DFT results

| crystal | symmetry | theory | calculated bandgap [eV] |
|---|---|---|---|
| magnesite (MgCO₃) | - | HSE06 hybrid DFT | 7.2 |
| Ag₃Cr₂F₁₂ | C2/m | r2SCAN+U | 0.6 |